Crystal	Symmetry	System	Method	Remark	Result	experimental value
AlIn3S4	Cc	-	HSE06	-	computed band gap 2.08 eV	-
tetragonal AlLa2O6Sc	I4/m	-	PBEsol	-	formation energy -3.52 eV/atom	-
trigonal ReS2Se2Sn	P-3m1	-	MVS	-	density of states within about 0.2 eV of the Fermi level 0.132 states/eV per atom; spin polarisation near the Fermi level 29.83 %; largest spin moment on one atom 2.429 μB	-
triclinic Ga2S2SeTeZn	P1	-	r2SCAN	-	formation energy -0.73 eV/atom	-
TiCo5	Cm	+1.5% biaxial strain in the (010) plane	PBEsol	-	longest distance from Ti to its first shell of neighbours 2.597 Å; strain normal to the (010) plane -1.518 %	-
SrMgZnF6	P312	-1% biaxial strain in the (0001) plane	vdW-DF	-	computed smallest direct gap 5.948 eV	-
orthorhombic CaCoRhSiSn	Imm2	-	PBEsol	-	density 6.508 g/cm³; mean distance to the nearest neighbour 2.511 Å; lattice constant a 4.065 Å; lattice constant b 4.074 Å; lattice constant c 10.75 Å; mean distance from the Ca site to its 22 nearest neighbours 3.491 Å	-
hexagonal N8Nb5Ta3	P-6m2	ordered P-6m2 structure with 19% unlike-atom pairs	MACE-MPA-0 (machine-learned potential)	-	elastic Debye temperature 607.7 K	-
monoclinic MoNbRu4	C2/m	-	MACE-MPA-0 (machine-learned potential)	-	volume 15.1 Å³/atom	-
orthorhombic CaP2SrZn	Cmc21	-	PBEsol	-	volume 22.6 Å³/atom	-
BaCoGa6	P4/mmm	-	SevenNet-0 (machine-learned potential)	-	shear modulus (Hill average) 18.94 GPa; Young's modulus (Hill average) 51.65 GPa; elastic constant C11 87.40 GPa; elastic constant C12 44.92 GPa; elastic constant C13 51.57 GPa; elastic constant C33 99.28 GPa	-
hexagonal boron nitride	-	[1-100] axis strained by -3.6%, remaining dimensions unchanged	rev-vdW-DF2	doubtful	hole mass (harmonic mean over directions) 1.077 m_e	-
tetragonal SiTiV	P4/nmm	-	PBEsol	-	volume 14.1 Å³/atom	-
zircon-type hafnium silicate	-	+1% (001) biaxial strain	HSE06	-	computed band gap 7.15 eV	unstrained HfSiO4 (amorphous): band gap 6.0 eV
hexagonal B6NbSc2	P6/mmm	-	PET-OMAD-S (machine-learned potential)	without LO-TO splitting	highest zone-center phonon frequency 796 cm-1	-
orthorhombic Fe2In4LuY	Amm2	-	HSE06	-	net magnetic moment 0.58 μB/atom	-